Simulation summary

ZnMg₂S₃ (Cmc2₁, No. 36); r2SCAN+rVV10; volume per atom: 21 Å3/atom
cubic GeTe (Fm-3m); DFT-HSE06; calculated direct gap E_g^dir: 0.42 eV
BaSiTe3 (P-1); r2SCAN+rVV10 (remark: the crystal is unstable); exothermicity of the O₂ uptake reaction: 9.48 eV per molecule
Ga₂MgGeN₄ (Pmn2₁, No. 31); DFT-HSE06; calculated E_gap: 3.7 eV
dicobalt germanide (Co₂Ge) (Pnma, No. 62); DFT-r2SCAN; volume per atom: 11 Å3/atom
Os₃Ta (Pm3̄m, No. 221), (110)-oriented surface; DFT-r2SCAN; γ_surf: 3.1 J/m2
AlInLi₂S₄ (I4̄, No. 82); DFT-r2SCAN; enthalpy of formation: -1.3 eV atom⁻¹
cubic dirubidium telluride; DFT-HSE06; calculated direct gap E_g^dir: 2.93 eV
NdSb₃Te₆ (P2₁/m, No. 11); DFT-HSE06 (remark: 4f levels left out); calculated direct gap E_g^dir: 0.84 eV; calculated band-gap energy (incl. SOC): 0.61 eV
Al₅P₃Se₃ (Pmm2, No. 25); r2SCAN+rVV10; G: 35 GPa; modulus of elasticity: 89 GPa
trinickel boride (Ni₃B) (Pnma, No. 62), (301)-oriented surface, NSP calculation; DFT-r2SCAN; γ_surf: 2.7 J/m2
Al₅Mn₂ (P6₃/mmc, No. 194), (101̄0)-oriented surface; DFT-r2SCAN; γ_surf: 1.6 J/m2
NiFeSi (Pnma, No. 62), double counting: fixed, bands: r2scan, kelvin: 600; r2SCAN+DMFT at 600 K with a fixed double counting; proportion of states on the magnetic ions at the poorer edge of the DMFT band gap, defined as 0 if the gap is absent or set by a broad band: 0.00 %; DMFT average long-lived local moment per Fe atom: 0.73 μB
KAlH4 (Pnma); DFT-r2SCAN; decomposition energy per H₂ released: 0.50 eV per molecule; weight fraction released as H₂ in the first step: 2.16 %
Ni₃Li₅N₃ (P6̄2m, No. 189); DFT-r2SCAN; crystal density: 3.36 g/cm^3; decomposition energy (negative if stable): -36 meV atom⁻¹; E_coh: 3.70 eV atom⁻¹; DOS(E_F): 0.30 per eV per atom
MgY₆Si₂Se₁₄ (P3, No. 143); DFT-HSE06; calculated E_gap: 2.7 eV
Co₃YGeB (P6/mmm, No. 191); DFT-r2SCAN; calculated E_gap: 0.0 eV
Ti6PtZn (Pm-3); PBEsol+DMFT at 600 K with a fixed double counting, paramagnetic; paramagnetic DMFT band gap: 0.0 eV; DFT+DMFT mass enhancement factor: 1.24; γ_DMFT per f.u.: 33.2 mJ/(mol K²); largest DMFT instantaneous local moment m_inst along the spin quantisation axis: 1.67 μB; DMFT long-time local moment along one axis in the paramagnetic state, maximum over sites: 0.25 μB
NiMn₃Nb₂ (P6₃/mmc, No. 194); DFT-r2SCAN; largest site-resolved magnetic moment: 2.99 μB; spontaneous magnetization: 0.00 T; magnitude of the spin polarization at the Fermi level: 0.00 %; min(E_non-FM) − E_FM: -49 meV per magnetic atom
AlGa₂Mn₃ (Cmmm, No. 65), (151)-oriented surface; DFT-r2SCAN; γ_surf: 1.4 J/m2
Al₂ZrGe (I4̄m2, No. 119); DFT-r2SCAN; bulk modulus B_0: 110 GPa
MoCoSi (Pnma); DFT-r2SCAN; largest site-resolved magnetic moment: 0.66 μB; spontaneous magnetization: 0.28 T; magnitude of the spin polarization at the Fermi level: 34 %; min(E_non-FM) − E_FM: 7 meV per magnetic atom
AlCo₄Mn₃ (I4/mmm, No. 139); DFT-r2SCAN; net spin moment: 1.5 Bohr magnetons per atom
FeScGe (P6̄2m, No. 189); r2SCAN+DMFT at 600 K with a fixed double counting; proportion of states on the magnetic ions at the poorer edge of the DMFT band gap, defined as 0 if the gap is absent or set by a broad band: 0.00 %; DMFT average long-lived local moment per Fe atom: 1.27 μB